With PBEsol, we obtain for rhombohedral silver indium selenide [R3m] a min. optical phonon freq. at Γ (imag. as negative) of 29.20 cm^-1.
With r²SCAN+rVV10, we obtain for trigonal GeIn4STe6 [P-3m1] (keeping the GeSc4STe6 lattice) a min. optical phonon freq. at Γ (imag. as negative) of -109.9 cm^-1.
With r2SCAN, we obtain for tetragonal Rh2BaGeAs [I4mm] (+1.5% equibiaxial strain in (001)) a min. optical phonon freq. at Γ (imag. as negative) of 77.50 cm^-1.
Calculations on hexagonal Al3NiIr2Ti3 [P-62m] (+1.5% equibiaxial strain in (0001)) with r2SCAN yield a min. optical phonon freq. at Γ (imag. as negative) of 95.70 cm^-1.
Calculations on tetragonal Ca4AsS2Cl [I4/mmm] with PBEsol yield a min. optical phonon freq. at Γ (imag. as negative) of 101.9 cm^-1.
Calculations on Mg3Cd4S5Se2 [R3m] with PET-OMAD-S (machine-learned potential) yield a min. optical phonon freq. at Γ (imag. as negative) of 21.91 cm^-1, a directionally averaged lattice thermal conductivity κL at 300 K of 5.958 W m-1 K-1, an in-plane (⊥ c) lattice thermal conductivity at 300 K of 7.103 W m-1 K-1, a lattice thermal conductivity parallel to c (300 K) of 3.668 W m-1 K-1 and a mean phonon thermal conductivity κph at 300 K, excluding phonon-isotope scattering of 6.130 W m-1 K-1.
Calculations on rhombohedral ZnMgKBO3Br2 [R3] with SevenNet-l3i5 (machine-learned potential) yield a min. optical phonon freq. at Γ (imag. as negative) of 34.98 cm^-1.
With PBEsol, we obtain for B4PAsSb2 [Pmm2] (at 4 GPa) a min. optical phonon freq. at Γ (imag. as negative) of 107.8 cm^-1.
Calculations on rocksalt zinc oxide [Fm-3m] (uniaxial strain ε = -0.5% along [111]) with r2SCAN yield a min. optical phonon freq. at Γ (imag. as negative) of 241.7 cm^-1, a ⟨ε∞⟩ of 4.761, a long-wavelength index of refraction (isotropic average) of 2.182 and a linear birefringence (e-ray index minus o-ray index) of -0.005. In the lab, unstrained ZnO (P63mc) shows an electronic permittivity of 3.7 and a refractive index of 2.008 (298 K). In the lab, unstrained ZnO (hexagonal, P63mc) shows a size of the birefringence of 0.016 (at 589 nm).
Calculations on tetragonal BiCa3BrCl2 [P4/mmm] with PET-OMAD-S (machine-learned potential) yield a min. optical phonon freq. at Γ (imag. as negative) of -36.34 cm^-1.
With PBEsol, we obtain for monoclinic ZnNaRbS2 [C2/c] a min. optical phonon freq. at Γ (imag. as negative) of 41.91 cm^-1, a ⟨ε∞⟩ of 4.115 and a long-wavelength index of refraction (isotropic average) of 2.029.
Calculations on tetragonal PbLi2GeS4 [I-42m] with r2SCAN yield a min. optical phonon freq. at Γ (imag. as negative) of 12.90 cm^-1, a ⟨ε∞⟩ of 6.695, a long-wavelength index of refraction (isotropic average) of 2.587 and a linear birefringence (e-ray index minus o-ray index) of 0.012.
With r2SCAN, we obtain for rhombohedral Al3Ga2N3P2 [R3m] (at a pressure of 5 GPa) a min. optical phonon freq. at Γ (imag. as negative) of 68.10 cm^-1.
With PBEsol, we obtain for cubic Al2PtNi [Fm-3m] a min. optical phonon freq. at Γ (imag. as negative) of 120.8 cm^-1, an electron-phonon coupling constant λ of 0.565 and a mean free path le of conduction electrons at 300 K of 13.06 nm.
With SevenNet-l3i5 (machine-learned potential), we obtain for monoclinic Zn6ZrHfY4 [C2/m] a min. optical phonon freq. at Γ (imag. as negative) of 63.90 cm^-1.
With N12, we obtain for cubic NaRb2AsF6 [Fm-3m] a min. optical phonon freq. at Γ (imag. as negative) of 43.44 cm^-1, a ⟨ε∞⟩ of 2.277, a long-wavelength index of refraction (isotropic average) of 1.509 and a linear birefringence (e-ray index minus o-ray index) of 0.000.
With HSE06, we obtain for LiIrS2 [P-3m1] a min. optical phonon freq. at Γ (imag. as negative) of 155.9 cm^-1.
With optPBE-vdW, we obtain for orthorhombic CdBeSeTe [Pmm2] (+0.5% equibiaxial strain in (100)) a min. optical phonon freq. at Γ (imag. as negative) of 63.56 cm^-1.
With MACE-MPA-0 (machine-learned potential), we obtain for tetragonal AgFeO4 [I-4] a min. optical phonon freq. at Γ (imag. as negative) of 109.8 cm^-1.
With PET-MAD-S 1.6 (machine-learned potential), we obtain for hexagonal Sn2Cu2Pd [P-6m2] a min. optical phonon freq. at Γ (imag. as negative) of 51.28 cm^-1.
Calculations on TiSi2C3 [P3m1] with HSE06 yield a min. optical phonon freq. at Γ (imag. as negative) of 140.5 cm^-1.
Calculations on ScWV4 [F-43m] with optB88-vdW yield a min. optical phonon freq. at Γ (imag. as negative) of 127.4 cm^-1.
Calculations on monoclinic potassium hydrosulfide [P2_1/m] (+2.4% equibiaxial strain in (001)) with r²SCAN+D3(BJ) yield a min. optical phonon freq. at Γ (imag. as negative) of 54.24 cm^-1, a ⟨ε∞⟩ of 2.700 and a long-wavelength index of refraction (isotropic average) of 1.643.
Calculations on orthorhombic Ca4NPTe [Cmcm] with PET-OMat-S (machine-learned potential) yield a min. optical phonon freq. at Γ (imag. as negative) of -46.17 cm^-1.
Calculations on hexagonal LiTi6As2 [P-62m] with PBEsol yield a min. optical phonon freq. at Γ (imag. as negative) of 139.6 cm^-1.
With rVV10, we obtain for BrCl [Cmcm] (-0.5% biaxial strain in the (100) plane) (remark: doubtful: it relaxed to a cell whose proportions differ from the given one's by over 8%) a min. optical phonon freq. at Γ (imag. as negative) of 46.74 cm^-1.
With HSE06, we obtain for PbSiN2 [I-42d] a min. optical phonon freq. at Γ (imag. as negative) of -202.2 cm^-1.
With PBEsol, we obtain for CdZn4S5 [R3m] (+5.4% shear strain between [0001] and [11-20]) a min. optical phonon freq. at Γ (imag. as negative) of 37.88 cm^-1.
With PBEsol, we obtain for LiTaRuGe [F-43m] a min. optical phonon freq. at Γ (imag. as negative) of 175.9 cm^-1, a ⟨ε∞⟩ of 21.55, a long-wavelength index of refraction (isotropic average) of 4.642 and a linear birefringence (e-ray index minus o-ray index) of 0.000.
With r²SCAN+D3(BJ), we obtain for SnBr3 [C2/m] a min. optical phonon freq. at Γ (imag. as negative) of 20.31 cm^-1.
Calculations on monoclinic WRb2O2F4 [C2/m] with r2SCAN yield a min. optical phonon freq. at Γ (imag. as negative) of 57.82 cm^-1, a ⟨ε∞⟩ of 2.515 and a long-wavelength index of refraction (isotropic average) of 1.586.
Calculations on ScAu4Al [F-43m] with HSE06 yield a min. optical phonon freq. at Γ (imag. as negative) of -63.52 cm^-1.